compound & space group & system & theory & result \\
\hline
YSc2ZnN & P4/mmm, no. 123 & - & PBEsol+U+D3(BJ) & mean atomic volume 17.4 Å³ per atom \\
TiAuNiGa & F-43m, no. 216 & - & PET-OMat-S (machine-learned potential) & lowest zone-centre optic mode frequency (negative when imaginary) 68.03 cm^-1 \\
Fe3Co4Si & I4/mmm & - & DFT-r2SCAN & enthalpy of formation -0.32 eV per atom \\
Zr2Pt2Se5Te3 & P3m1 & -1.2% biaxial strain in the (0001) plane & r2SCAN+D3(BJ) & lattice constant a 3.810 Å; length of lattice vector c 23.55 Å; density 7.572 g/cm^3; ⟨dNN⟩ 2.650 Å; shortest Pt–neighbor distance in the first coordination shell 2.552 Å; largest Pt–ligand distance in the first coordination shell 2.635 Å \\
BeNa2F4 & I-42m, no. 121 & - & PBEsol+D3(BJ) & electron effective mass 0.61 m_0 \\
NiAg8 & I4/mmm, no. 139 & +4.5% shear, axes [001] and [100] & DFT-PBEsol & R(589 nm) 81.68 %; refractive index n (λ = 589 nm) 0.960; imaginary part of the refractive index at 589 nm 4.138; refractive index n (λ = 193 nm) 1.005; imaginary part of the refractive index at 193 nm 1.410 \\
In2Li2SrP2 & R-3m, no. 166 & lattice parameters set to Na2Li2SrP2 values & rSCAN & electronic density of states near the Fermi level (within about 0.2 eV) 0.343 states/eV per atom \\
MoRuCoAl & Pmmm, no. 47 & - & BEEF-vdW & orbital moment m_orb of the most strongly magnetic element 0.060 μ_B \\
Hf3Ga2 & P4/mbm & +3% biaxial strain in the (001) plane, other dimensions held & HISS & electronic density of states near the Fermi level (within about 0.2 eV) 0.747 states/eV per atom; E_strain 30.12 meV per atom; mean in-plane normal stress in the tension-positive convention 7.627 GPa \\
Bi2Ge2O7 & C2/m, no. 12 & - & mTASK & electron effective mass 0.52 m_0 \\
WMo3S4Te4 & P-6m2 & - & BEEF-vdW & enthalpy of formation -0.47 eV per atom \\
Gd2CoAl4Si2 & I4/mmm, no. 139 & +4.5% shear, axes [110] and [001] & PBEsol+DMFT & largest persistent d-electron local moment in the paramagnet 0.055 μ_B; largest instantaneous d-shell moment m_inst 1.291 μ_B; mass enhancement factor 1.047 \\
RuCu4Al5 & C2/m & - & DFT-HSE06 & electronic density of states near the Fermi level (within about 0.2 eV) 0.275 states/eV per atom \\
Te2SeSO8 & Cm, no. 8 & -1.6% [100] uniaxial strain & DFT-HSE06 & computed direct gap Eg,dir 4.445 eV; E_strain 1.327 meV per atom; uniaxial tensile stress (negative in compression) -1.313 GPa \\
Ag8Cu & C2/m, no. 12 & - & DFT-r2SCAN & lattice constant a 9.676 Å; b lattice parameter 2.863 Å; length of lattice vector c 11.85 Å; density 10.24 g/cm^3; ⟨dNN⟩ 2.785 Å; β angle of the conventional unit cell 113.8 degrees \\
Ni2Pd2Sn3 & Amm2, no. 38 & - & DFT-r2SCAN & enthalpy of formation -0.15 eV per atom \\